Crystal  Space group  Case  Method  Remark  Result
RuTi6Te2  P-62m, no. 189  -  HSE06  doubtful: it includes the strain energy of another functional's geometry  formation energy from the elements -0.51 eV atom⁻¹
Mg4ZnCdSe6  C2/m  -  MACE-MPA-0 (machine-learned potential)  -  Hill-averaged shear modulus G_H 32.07 GPa; isotropic Young's modulus in the Voigt–Reuss–Hill (VRH) scheme 82.14 GPa; Voigt-Reuss-Hill Poisson ratio ν_VRH 0.281; polycrystalline P-wave velocity 4.627 km s⁻¹; transverse acoustic velocity v_T in polycrystalline form 2.555 km s⁻¹; elastic Debye temperature θ_D 306.8 K
SnInAg2Sb2  R3m, no. 160  -  r2SCAN  -  volume per atom 25.7 A^3/atom
ordered PbGe0.25Sn0.75  P-43m, no. 215  -  HSE06  -  incompressibility 36 GPa
Bi3GaSe3Te3  Pm, no. 6  -  HSE06  -  calculated direct gap E_g,dir 1.015 eV
NbW4Ta2  R-3m, no. 166  -  PBEsol  without LO-TO splitting  maximum zone-center phonon frequency (no LO-TO splitting) 245 cm^-1
PtTa7  I4/mmm, no. 139  -1.5% uniaxial strain along [100]  EAM (force field)  -  volume per atom 17.8 A^3/atom
Pb2Sn2CdTe5  P3m1  -  BLYP  -  formation energy from the elements -0.42 eV atom⁻¹
L12 Pd3Ti  Pm-3m, no. 221  -  HISS  doubtful: the average over energy may be far from the value at the Fermi level itself, and can even change the other way  electronic DOS in a window of about ±0.2 eV centered on the Fermi energy 0.296 states/eV per atom
Mn2Sr3O8  R-3m, no. 166  -  PET-OMat-S (machine-learned potential)  -  volume per atom 14.2 A^3/atom
OsAu5  Cmmm  -  mBEEF  -  volume per atom 16.3 A^3/atom
KHCl2  C2/c, no. 15  -  MACE-MPA-0 (machine-learned potential)  doubtful: it relaxed to a cell whose proportions differ from the given one's by over 8%; without LO-TO splitting  maximum zone-center phonon frequency (no LO-TO splitting) 997 cm^-1
Mo3V3Si2  R32, no. 155  -  PBEsol  -  room-temperature resistivity 37.2 micro-ohm cm
La3NiO  Pm-3m, no. 221  -  PBEsol+SOC  -  electronic DOS in a window of about ±0.2 eV centered on the Fermi energy 1.313 states/eV per atom
TiTaAgAl5  P4/mmm  -  HSE06  -  calculated band gap 0.00 eV
Ru4CuPtAl6  C2/m  -  PBEsol  -  incompressibility 204 GPa